We ran r²SCAN shifted to the HSE06 gap + SOC on monoclinic Ra₂SrUO₆ [P2₁/c, monoclinic] and found that its refractive index n along [010] at λ = 589 nm is 1.96, its principal index of refraction at λ = 589 nm with vibration direction 46° from c is 1.96 and its index of refraction at 589 nm along a principal axis tilted 11° from a is 1.97.
We ran r²SCAN+U shifted to the HSE06 gap on monoclinic Tl₂Ni₃F₈ [C2/m, monoclinic] and found that its refractive index at 589 nm for light polarized almost perpendicular to the bc plane is 1.68, its principal index of refraction at λ = 589 nm with vibration direction 7° from c is 1.71 and its refractive index n along [010] at λ = 589 nm is 1.72.
We ran r²SCAN shifted to the HSE06 gap on orthorhombic TaVO₅ [Pnma, orthorhombic] and found that its refractive index along the a axis at 589 nm is 2.12, its refractive index n along [010] at λ = 589 nm is 2.13 and its n (E ∥ c, λ = 589 nm) is 2.11.
When trigonal TlRhMo₂O₈ [P3̄m1, trigonal] is calculated with r²SCAN shifted to the HSE06 gap, the refractive index perpendicular to the c axis at 589 nm is 2.26 and the n (E ∥ c, λ = 589 nm) is 2.12.
We ran r²SCAN shifted to the HSE06 gap on monoclinic Cs₂KBO₃ [C2, monoclinic] and found that its principal index of refraction at λ = 589 nm with vibration direction 35° from c is 1.67, its index of refraction at 589 nm along a principal axis tilted 23° from a is 1.69 and its refractive index n along [010] at λ = 589 nm is 1.69.
We ran r²SCAN+U+rVV10 shifted to the HSE06 gap on monoclinic chromium(II) iodide (CrI₂) [C2/m, monoclinic] and found that its principal index of refraction at λ = 589 nm with vibration direction 18° from c is 2.12, its index of refraction at 589 nm along a principal axis tilted 44° from a is 2.31 and its refractive index n along [010] at λ = 589 nm is 2.37.
When monoclinic (NH₄)₂SrFe(CN)₆ [P2₁/c, monoclinic] is calculated with r²SCAN+rVV10 shifted to the HSE06 gap, the refractive index n along [010] at λ = 589 nm is 1.72, the refractive index n for 589 nm light polarised normal to (001) is 1.73 and the refractive index along the a axis at 589 nm is 1.73.
We ran r²SCAN shifted to the HSE06 gap on monoclinic RbNaRuO₃ [C2/c, monoclinic] and found that its refractive index along the a axis at 589 nm is 1.93, its refractive index n along [010] at λ = 589 nm is 2.20 and its refractive index n for 589 nm light polarised normal to (001) is 2.50.